Calculated properties

W diffusion along the coincidence interface of Ru(0001) with bcc Ta(110), 6:5 lattice match, 19.5° rotation, strains of 0.2% and -1.8% in Ta by r2SCAN meta-GGA (remark: this method missed its lab check; an idealized interface; metastable, as the host can rebuild around the defect) -> activation energy for migration of the W–vacancy pair on Ru sites along [2-1-10] 2.21 eV, activation energy for migration of the W–vacancy pair on Ru sites along [01-10] 2.43 eV